DFT results

Calculations on the band of the up-and-down vibration of H bonded to three Ru (one mode per cell) at the reacting site after the step NH3 → NH2* + H* (NH3 dissociates at a bond to H) on clean (0001) surface of ruthenium (1.0 nm² cell) with r²SCAN+rVV10 (remark: such values missed their lab check in r2SCAN+rVV10; the product may have lower forms) yield a harmonic normal-mode frequency of 1124 cm-1 and a vibrational wavenumber in the harmonic approximation with hydrogen exchanged for deuterium of 797 cm-1.
With PBEsol + Boltzmann transport with a constant mean free path, we obtain for YAu2 (I4/mmm, tetragonal) (r2SCAN structure) (remark: the same calculation in r2SCAN missed its lab check; the mean Hall coefficient's sign depends on the scattering that is assumed) a weak-field ordinary Hall coefficient at 295 K with the magnetic field along the a axis of -1.72 ×10⁻¹⁰ m³/C, a weak-field ordinary Hall constant at 295 K for a c-axis field (positive if hole-like) of 3.11 ×10⁻¹⁰ m³/C and a direction-averaged ordinary low-field Hall coefficient R_H at 295 K (negative for electrons) of -0.108 ×10⁻¹⁰ m³/C.
With GGA-PBEsol, we obtain for anatase TiO2 with 1 Ti replaced by Zr in a supercell of 8 formula units ((001) film at 0% biaxial strain, space group P-42m, the ideal anatase cell's axes a ≤ b, single domain at 0 K and fixed strain) (remark: the same calculation in r2SCAN+rVV10 missed its lab check) a ⟨ε_s⟩ of 71.9, an out-of-plane ε(0) of 27.3, an ε_s along a of 94.2, a b-axis static dielectric constant of 94.2 and a static permittivity parallel to the c axis of 27.3.
Calculations on Al_Cu at the metastable Σ5 (310)[001] STGB in θ-CuAl2 (substituting on the most compressed Cu site, one antisite atom per 0.91 nm²) with r²SCAN (remark: not checked against measurements) yield a solute segregation energy, referenced to a substitutional site in bulk CuAl2 (negative values favour segregation) of -0.03 eV.
Calculations on a parallel bilayer of GaSe midway between AbbA BccB and AbbA CaaC stacking (sites lettered from the bottom, anions in capitals, doped by two symmetric gates, carriers at 300 K, atoms held fixed) with DFT-LDA (remark: not checked against measurements) yield an electronic free energy relative to AbbA BccB stacking with 3×10¹³ holes per cm² of 15.50 meV per unit cell, an electronic free energy relative to AbbA BccB stacking with 1×10¹³ holes per cm² of 15.01 meV per unit cell, an electronic free energy relative to AbbA BccB stacking with 0.3×10¹³ holes per cm² of 14.76 meV per unit cell, an electronic free energy relative to AbbA BccB stacking with no carriers of 14.64 meV per unit cell, an electronic free energy relative to AbbA BccB stacking with 0.3×10¹³ electrons per cm² of 14.66 meV per unit cell and an electronic free energy relative to AbbA BccB stacking with 1×10¹³ electrons per cm² of 14.75 meV per unit cell.
With PBEsol (partly with r²SCAN force constants) + T-matrix and Boltzmann transport, we obtain for an interstitial B atom (B(i)) in ZB indium phosphide (charge +1, no free-carrier scattering, 1e20 defects/cm³) (remark: the same calculation in r2SCAN missed its lab check on dopants that give free carriers; the defect's scattering is probably a little low) a mean phonon-defect scattering rate τ⁻¹ at 0.5 THz from the force-constant perturbation V_K alone of 0.069 ns⁻¹, a mean phonon-defect scattering rate τ⁻¹ at 1 THz from the force-constant perturbation V_K alone of 3.8 ns⁻¹, a mean phonon-defect scattering rate τ⁻¹ at 1.5 THz from the force-constant perturbation V_K alone of 66 ns⁻¹, a mean phonon-defect scattering rate τ⁻¹ at 2 THz from the force-constant perturbation V_K alone of 50 ns⁻¹ and a mean phonon-defect scattering rate τ⁻¹ at 3 THz from the force-constant perturbation V_K alone of 69 ns⁻¹.
With ωB97M-V//ωB97X-D3(BJ), we obtain for the gas-phase dissociation EtC≡CEt⁺ → CH3CH2CCCH2CH2 + H⁺ (parent molecule: 3-hexyne) (remark: not checked against measurements) a dissociation energy (T = 0 K) of 8.80 eV.
With DD-PBE0 on HSE06 geometries, we obtain for a vacancy of O in rutile GeO2 (P42/mnm) (charge +1, spin 1/2, about C2v symmetry, nucleus: O with 3 Ge at 1.86 to 1.95 Å, 1.86 Å from the atom with the most spin) (remark: this charge is never the stable one) an isotropic hyperfine parameter a for ¹⁷O of -146 MHz, a uniaxial hyperfine constant b of the oxygen-17 nucleus (A∥ = a + 2b) of -14.6 MHz, an oxygen-17 quadrupole coupling constant (QCC) of 9.08 MHz and a Voronoi atomic spin population ρ of 0.098 electrons.
With PBE0-D3(BJ)/SMD//B3LYP-D4, we obtain for the aqueous cleavage of the Si-N bond of Si(NHSiH3)2(NH2)-NHSiH3 (a cluster model of silicon nitride) by H3PO4 (3 further explicit waters, etchant at 1 mol/L, associative path) (remark: this method missed its lab check) a ΔG(separated reactants → reactant complex) at 25 °C of -20.6 kJ mol⁻¹, a Gibbs free energy change at 25 °C from the separated reactants to transition state 1 (Si-O bond-forming step) of 17.7 kJ mol⁻¹, a ΔG(INT1, adduct) at 25 °C relative to separated reactants of -22.5 kJ mol⁻¹, a relative Gibbs energy of TS2 (hydrogen transfer, 25 °C, separated reactants as zero) of -25.2 kJ mol⁻¹, a Gibbs energy ΔG of the 2nd intermediate (addition complex) relative to the infinitely separated reactants at 25 °C of -22.3 kJ mol⁻¹ and a Gibbs free energy of TS3 (Si-N bond cleavage) relative to the separated reactants at 25 °C of -8.4 kJ mol⁻¹.
With B2GP-PLYP-D3(BJ)//ωB97X-D3(BJ), we obtain for the gas-phase dissociative ionization e⁻ + SeMe(NHMe) → Se(NHMe) + CH3⁺ + 2 e⁻ (remark: not checked against measurements) a 0 K thermochemical threshold energy of 11.96 eV.
Calculations on a surface Si atom (bonded to 3 Si, and to C of the adsorbate; 0.4 Å below the adsorbate-free surface's top heavy atom) beside intact adsorbed acetic acid on clean Si(100)-p(2×2) surface with asymmetric dimers (coverage 0.85 per nm²) with r²SCAN ΔSCF on r²SCAN+rVV10 geometries yield a BE(Si 2p3/2) relative to E_vac of the surface prior to adsorption (single-line experimental calibration) of 104.13 eV, a silicon 2p3/2 core-electron binding energy shift (ΔCEBE) from the same level in the substrate of -0.11 eV, a Si 2p3/2 core-level shift excluding final-state screening, relative to the same line of the substrate of -0.19 eV and a Si 2p3/2 core-level shift from the substrate line (final-state part only) of 0.08 eV.
Calculations on the P–P complex (PSi–PSi) in alpha-quartz silica (P3_221, trigonal) (charge +1, spin 1/2, about C1 symmetry, nucleus: P with 4 O at 1.50 to 1.55 Å, part of the defect, 3.19 Å from the atom with the most spin) with PBEsol on HSE06 geometries (remark: this charge is never the stable one) yield a Voronoi atomic spin population ρ of 0.015 electrons.